According to r²SCAN+DMFT at 600 K with a fixed double counting, paramagnetic, Fe5Ti4Gd [P4/m, tetragonal] (double counting: fixed, bands: r2scan, kelvin: 600) has a paramagnet's gap by DMFT of 0.0 eV, a mass enhancement by DMFT of 1.20, an electronic heat capacity coefficient γ by DMFT, per formula unit of 7.5 mJ/(mol K²), a paramagnet's largest lasting local moment along one axis by DMFT of 0.10 μB and a largest instantaneous local moment along one axis by DMFT of 1.63 μB.

According to r²SCAN+DMFT at 600 K with a fixed double counting, paramagnetic, Ni7Co [P-6m2, hexagonal] (double counting: fixed, bands: r2scan, kelvin: 600) has a paramagnet's gap by DMFT of 0.0 eV, a paramagnet's largest lasting local moment along one axis by DMFT of 1.10 μB and a largest instantaneous local moment along one axis by DMFT of 1.68 μB.

According to r²SCAN+DMFT at 600 K with a fixed double counting, paramagnetic, Pt6Co7 [R-3m, rhombohedral] has a paramagnet's gap by DMFT of 0.0 eV, a largest instantaneous local moment along one axis by DMFT of 1.71 μB and a paramagnet's largest lasting local moment along one axis by DMFT of 1.20 μB.

According to PBEsol+DMFT at 600 K with a fixed double counting, paramagnetic, Fe2CoAl5 [P4/mmm] (double counting: fixed, bands: pbesol, kelvin: 600) has a paramagnet's gap by DMFT of 0.0 eV, a mass enhancement by DMFT of 1.57, an electronic heat capacity coefficient γ by DMFT, per formula unit of 15.4 mJ/(mol K²), a paramagnet's largest lasting local moment along one axis by DMFT of 0.34 μB and a largest instantaneous local moment along one axis by DMFT of 1.61 μB.

According to PBEsol+DMFT at 600 K with a fixed double counting, paramagnetic, ZnPt3Ni8 [P4/mmm, tetragonal] (double counting: fixed, kelvin: 600) has a paramagnet's gap by DMFT of 0.0 eV, a mass enhancement by DMFT of 1.80, an electronic heat capacity coefficient γ by DMFT, per formula unit of 91.2 mJ/(mol K²), a paramagnet's largest lasting local moment along one axis by DMFT of 0.30 μB and a largest instantaneous local moment along one axis by DMFT of 1.05 μB.

According to r²SCAN+DMFT at 600 K with a fixed double counting, paramagnetic, Sn5Fe10Ta2Ti3 [I4/mmm, tetragonal] (double counting: fixed, bands: r2scan, kelvin: 600) has a paramagnet's gap by DMFT of 0.0 eV, a paramagnet's largest lasting local moment along one axis by DMFT of 0.56 μB and a largest instantaneous local moment along one axis by DMFT of 1.74 μB.

According to r²SCAN+DMFT at 600 K, paramagnetic, VNb2N3 [P-3m1, trigonal] (double counting: following, bands: r2scan, kelvin: 600) has a paramagnet's gap by DMFT of 0.0 eV, a paramagnet's largest lasting local moment along one axis by DMFT of 0.77 μB and a largest instantaneous local moment along one axis by DMFT of 1.91 μB.

According to PBEsol+DMFT at 600 K with a fixed double counting, paramagnetic, Mn3Cr3C [Fd-3m, cubic] (double counting: fixed, bands: pbesol, kelvin: 600) has a paramagnet's gap by DMFT of 0.0 eV, a mass enhancement by DMFT of 2.41, an electronic heat capacity coefficient γ by DMFT, per formula unit of 39.8 mJ/(mol K²), a paramagnet's largest lasting local moment along one axis by DMFT of 1.53 μB and a largest instantaneous local moment along one axis by DMFT of 2.59 μB.

At the r²SCAN+DMFT at 600 K with a fixed double counting, paramagnetic level, Ru2CoFeSc2Sb2 [P-4m2, tetragonal] (double counting: fixed, bands: r2scan, kelvin: 600) shows a paramagnet's gap by DMFT of 0.0 eV, a paramagnet's largest lasting local moment along one axis by DMFT of 0.68 μB and a largest instantaneous local moment along one axis by DMFT of 1.72 μB.

At the r²SCAN+DMFT at 600 K with a fixed double counting, paramagnetic level, IrNiY2 [P21/m, monoclinic] shows a paramagnet's gap by DMFT of 0.0 eV, a mass enhancement by DMFT of 1.06, an electronic heat capacity coefficient γ by DMFT, per formula unit of 5.5 mJ/(mol K²), a largest instantaneous local moment along one axis by DMFT of 0.97 μB and a paramagnet's largest lasting local moment along one axis by DMFT of 0.04 μB.

According to r²SCAN+DMFT at 600 K with a fixed double counting, paramagnetic, CoFeHfH3 [C2, monoclinic] (double counting: fixed, bands: r2scan, kelvin: 600) has a paramagnet's gap by DMFT of 0.0 eV, a paramagnet's largest lasting local moment along one axis by DMFT of 0.65 μB and a largest instantaneous local moment along one axis by DMFT of 1.87 μB.

At the r²SCAN+DMFT at 600 K with a fixed double counting, paramagnetic level, MoTi3C4 [R-3m, rhombohedral] shows a paramagnet's gap by DMFT of 0.0 eV, a mass enhancement by DMFT of 1.07, an electronic heat capacity coefficient γ by DMFT, per formula unit of 4.6 mJ/(mol K²), a largest instantaneous local moment along one axis by DMFT of 1.71 μB and a paramagnet's largest lasting local moment along one axis by DMFT of 0.07 μB.

At the PBEsol+DMFT at 600 K with no U on the anions and a fixed double counting, paramagnetic level, gamma′-tetranickel nitride (double counting: fixed, kelvin: 600) shows a paramagnet's gap by DMFT of 0.0 eV, a mass enhancement by DMFT of 2.20, an electronic heat capacity coefficient γ by DMFT, per formula unit of 43.4 mJ/(mol K²), a paramagnet's largest lasting local moment along one axis by DMFT of 0.60 μB and a largest instantaneous local moment along one axis by DMFT of 1.05 μB.

According to PBEsol+DMFT at 600 K with a fixed double counting, paramagnetic, Co3Fe3LiP4 [P-6m2, hexagonal] (double counting: fixed, kelvin: 600) has a paramagnet's gap by DMFT of 0.0 eV, a mass enhancement by DMFT of 1.70, an electronic heat capacity coefficient γ by DMFT, per formula unit of 41.4 mJ/(mol K²), a paramagnet's largest lasting local moment along one axis by DMFT of 0.70 μB and a largest instantaneous local moment along one axis by DMFT of 1.84 μB.

At the r²SCAN+DMFT at 600 K with a fixed double counting, paramagnetic level, Al2Ru3Cr [P-3m1, trigonal] (double counting: fixed, bands: r2scan, kelvin: 600) shows a paramagnet's gap by DMFT of 0.0 eV, a mass enhancement by DMFT of 1.27, an electronic heat capacity coefficient γ by DMFT, per formula unit of 8.8 mJ/(mol K²), a paramagnet's largest lasting local moment along one axis by DMFT of 0.44 μB and a largest instantaneous local moment along one axis by DMFT of 1.90 μB.

At the PBEsol+DMFT at 600 K with a fixed double counting, paramagnetic level, Ga4PdMn [I4/mmm, tetragonal] (double counting: fixed, bands: pbesol, kelvin: 600) shows a paramagnet's gap by DMFT of 0.0 eV, a mass enhancement by DMFT of 1.50, an electronic heat capacity coefficient γ by DMFT, per formula unit of 8.8 mJ/(mol K²), a paramagnet's largest lasting local moment along one axis by DMFT of 0.68 μB and a largest instantaneous local moment along one axis by DMFT of 2.17 μB.

According to PBEsol+DMFT at 600 K with a fixed double counting, paramagnetic, Ti5Si4 [Pnma, orthorhombic] has a paramagnet's gap by DMFT of 0.0 eV, a mass enhancement by DMFT of 1.20, an electronic heat capacity coefficient γ by DMFT, per formula unit of 14.3 mJ/(mol K²), a largest instantaneous local moment along one axis by DMFT of 1.65 μB and a paramagnet's largest lasting local moment along one axis by DMFT of 0.10 μB.

According to r²SCAN+DMFT at 600 K with a fixed double counting, paramagnetic, Tl2Pd9CoAs2 [Cmm2, orthorhombic] (double counting: fixed, bands: r2scan, kelvin: 600) has a paramagnet's gap by DMFT of 0.0 eV, a paramagnet's largest lasting local moment along one axis by DMFT of 0.90 μB and a largest instantaneous local moment along one axis by DMFT of 1.59 μB.

At the r²SCAN+DMFT at 600 K with a fixed double counting, paramagnetic level, Co5Ge [P21/m, monoclinic] (double counting: fixed, bands: r2scan, kelvin: 600) shows a paramagnet's gap by DMFT of 0.0 eV, a paramagnet's largest lasting local moment along one axis by DMFT of 0.69 μB and a largest instantaneous local moment along one axis by DMFT of 1.55 μB.

At the r²SCAN+DMFT at 600 K with a fixed double counting, paramagnetic level, MnMo3 [P4/mmm, tetragonal] (double counting: fixed, bands: r2scan, kelvin: 600) shows a paramagnet's gap by DMFT of 0.0 eV, a paramagnet's largest lasting local moment along one axis by DMFT of 0.86 μB and a largest instantaneous local moment along one axis by DMFT of 2.10 μB.

At the PBEsol+DMFT at 600 K with a fixed double counting, paramagnetic level, AuPd3Ni2 [Amm2, orthorhombic] (double counting: fixed, kelvin: 600) shows a paramagnet's gap by DMFT of 0.0 eV, a mass enhancement by DMFT of 2.20, an electronic heat capacity coefficient γ by DMFT, per formula unit of 69.8 mJ/(mol K²), a paramagnet's largest lasting local moment along one axis by DMFT of 0.70 μB and a largest instantaneous local moment along one axis by DMFT of 1.07 μB.

At the r²SCAN+DMFT at 600 K with a fixed double counting, paramagnetic level, Mn11V3Nb4 [P4/mmm, tetragonal] shows a paramagnet's gap by DMFT of 0.0 eV, a largest instantaneous local moment along one axis by DMFT of 2.98 μB and a paramagnet's largest lasting local moment along one axis by DMFT of 2.39 μB.

According to PBEsol+DMFT at 600 K with a fixed double counting, paramagnetic, InMn6Mo3Ti2 [Immm, orthorhombic] (double counting: fixed, bands: pbesol, kelvin: 600) has a paramagnet's gap by DMFT of 0.0 eV, a mass enhancement by DMFT of 2.00, an electronic heat capacity coefficient γ by DMFT, per formula unit of 57.7 mJ/(mol K²), a paramagnet's largest lasting local moment along one axis by DMFT of 1.04 μB and a largest instantaneous local moment along one axis by DMFT of 2.30 μB.

According to PBEsol+DMFT at 600 K with J = 0.1 eV and a fixed double counting, paramagnetic, Nb3TiS6 [Cmc21, orthorhombic] (j: 0.1, double counting: fixed, bands: pbesol, kelvin: 600) has a paramagnet's gap by DMFT of 0.0 eV, a mass enhancement by DMFT of 1.40, an electronic heat capacity coefficient γ by DMFT, per formula unit of 18.6 mJ/(mol K²), a paramagnet's largest lasting local moment along one axis by DMFT of 0.37 μB and a largest instantaneous local moment along one axis by DMFT of 1.59 μB.